{"formula": "InZrHfC", "sg": "R3m", "xc": "DFT-r2SCAN", "400–700 nm absorption cross section per volume of a sphere in water in the small-particle limit [μm²/μm³]": 14, "700–1350 nm absorption cross section per volume of a sphere in water in the small-particle limit [μm²/μm³]": 6.4}
{"formula": "Bi₂TlCl₇", "sg": "P1̄", "xc": "r2SCAN with spin–orbit coupling", "valence-band spin splitting [meV]": 0.00, "valence-band linear Rashba/Dresselhaus spin-splitting coefficient [eV Å]": 0.00, "conduction-band spin splitting [meV]": 0.00, "coefficient α of the linear-in-k spin splitting in the conduction band [eV Å]": 0.00}
{"formula": "PaCrCoO₆", "sg": "P1̄", "xc": "r2SCAN+U shifted to the HSE06 gap", "refractive index extrapolated to infinite wavelength": 2.37, "clamped-ion dielectric permittivity ε(∞)": 5.62, "RI at 589 nm": 2.58, "Δn (long-wavelength limit)": 0.192, "Δn at 589 nm": 0.228, "direct absorption edge (α = 1 μm⁻¹) [eV]": 2.21}
{"formula": "VNbCl₆", "sg": "P3̄1m", "xc": "r2SCAN+U+rVV10", "magnitude of the V quadrupole coupling constant [MHz]": 0.320, "highest nuclear quadrupole resonance frequency of vanadium [MHz]": 0.069, "electric field gradient Vzz at Cl [×10²¹ V/m²]": -6.23, "ηQ(Cl)": 0.87, "magnitude of the Cl quadrupole coupling constant [MHz]": 12.3, "highest nuclear quadrupole resonance frequency of chlorine [MHz]": 6.89}